Simulation summary

formula; symmetry; case; functional; result
niobium boride Nb3B4; Immm; (010) face, 8.2 Å film; r2SCAN+rVV10; mean density of states in a window of roughly ±0.2 eV centred on EF 0.494 states/eV per atom
lanthanum palladium copper germanide La2PdCuGe2; P-6m2; -; DFT-PBEsol; "mean density of states in a window of roughly ±0.2 eV centred on EF 0.647 states/eV per atom; G_VRH 36.37 GPa; Hill Young's modulus EH 95.92 GPa; C11 157.6 GPa; C12 84.87 GPa; C13 60.56 GPa"
yttrium aluminum silicide YAlSi2; P-3m1; -; DFT-PBEsol; "mean density of states in a window of roughly ±0.2 eV centred on EF 0.294 states/eV per atom; G_VRH 42.86 GPa; Hill Young's modulus EH 110.4 GPa; C11 146.6 GPa; C12 72.91 GPa; C13 55.01 GPa"
Zr3NbCu2 intermetallic; P4/mmm; (110) face, 9.3 Å film; DFT (r2SCAN); mean density of states in a window of roughly ±0.2 eV centred on EF 1.155 states/eV per atom
Ti3Nb2Al2 intermetallic; R-3m; -; DFT (r2SCAN); mean density of states in a window of roughly ±0.2 eV centred on EF 1.112 states/eV per atom
ScZrRuFe intermetallic; F-43m; (110) face, 11.1 Å film; HSE03; "mean density of states in a window of roughly ±0.2 eV centred on EF 0.483 states/eV per atom; spin polarization around the Fermi energy -27.03 %; maximum local spin moment 2.819 μB"
Hf3Zr2Mn intermetallic; Cmmm; (100) face, 9.7 Å film; DFT (LDA); mean density of states in a window of roughly ±0.2 eV centred on EF 1.370 states/eV per atom
Zn3In intermetallic; Cmcm; (010) face, 12.6 Å film; DFT (r2SCAN); mean density of states in a window of roughly ±0.2 eV centred on EF 0.307 states/eV per atom
Nb5Mo4Al intermetallic; P4/mmm; (110) face, 9.1 Å film; HSE03; mean density of states in a window of roughly ±0.2 eV centred on EF 0.679 states/eV per atom
potassium zirconium telluride KZrTe2; -; thin (11-20)-oriented layer, about 8 Å thick (on the ordered crystal's own axes), with Rb for the outermost K; hybrid DFT (HSE06); mean density of states in a window of roughly ±0.2 eV centred on EF 0.382 states/eV per atom
ZrTiPd; I4mm; (100) surface, 7.9 Å film; optPBE-vdW; mean density of states in a window of roughly ±0.2 eV centred on EF 1.101 states/eV per atom
As1 Ni2 Se2; P63/mmc; ultrathin sheet, 4 layers; rev-vdW-DF2; mean density of states in a window of roughly ±0.2 eV centred on EF 0.569 states/eV per atom
TaIr intermetallic; -; thin (101)-oriented layer, about 11 Å thick ({210} on the underlying cubic axes), with Rh for the outermost Ir; hybrid DFT (HSE06); mean density of states in a window of roughly ±0.2 eV centred on EF 0.708 states/eV per atom
Pt5Ni intermetallic; P-62m; (10-10) face, 12.2 Å film; DFT (r2SCAN); "mean density of states in a window of roughly ±0.2 eV centred on EF 1.152 states/eV per atom; spin polarization around the Fermi energy -31.84 %; maximum local spin moment 1.227 μB"
Rh2Pd7 intermetallic; P-31m; (10-10) face, 8.2 Å film; hybrid DFT (HSE06); mean density of states in a window of roughly ±0.2 eV centred on EF 1.001 states/eV per atom
Fe7Pt6 intermetallic; R-3m; (10-11) face, 4.1 Å film; DFT-PBEsol; "mean density of states in a window of roughly ±0.2 eV centred on EF 1.175 states/eV per atom; spin polarization around the Fermi energy -59.81 %; maximum local spin moment 3.096 μB"
Y7Pt2Se2; Imm2; (010) surface, 7.5 Å film; r2SCAN+SOC; mean density of states in a window of roughly ±0.2 eV centred on EF 1.113 states/eV per atom
C1 Fe1 La1 N1 (100) surface; P4/nmm; 9.0 Å film; WC; mean density of states in a window of roughly ±0.2 eV centred on EF 0.472 states/eV per atom
CaCu4Zn4 intermetallic; I4/m; (101) face, 15.1 Å film; DFT-PBEsol; mean density of states in a window of roughly ±0.2 eV centred on EF 0.418 states/eV per atom
Nb8Fe intermetallic; Fmmm; (001) face, 20.5 Å film; DFT-PBEsol; mean density of states in a window of roughly ±0.2 eV centred on EF 1.045 states/eV per atom
FeRhCu2; I-4m2; (100) surface, 7.3 Å film; DFT (r2SCAN); "mean density of states in a window of roughly ±0.2 eV centred on EF 0.582 states/eV per atom; spin polarization around the Fermi energy -53.24 %; maximum local spin moment 3.427 μB"
YNi4GaAl2 intermetallic; R-3m; (10-10) face, 4.6 Å film; hybrid DFT (HSE06); mean density of states in a window of roughly ±0.2 eV centred on EF 0.412 states/eV per atom
As3 In4 P1 (11-20) surface; R-3m; 7.9 Å film; hybrid DFT (HSE06); mean density of states in a window of roughly ±0.2 eV centred on EF 0.265 states/eV per atom
IrCo2Al4 intermetallic; R-3m; (0001) face, 12.9 Å film; HSE12s; mean density of states in a window of roughly ±0.2 eV centred on EF 0.562 states/eV per atom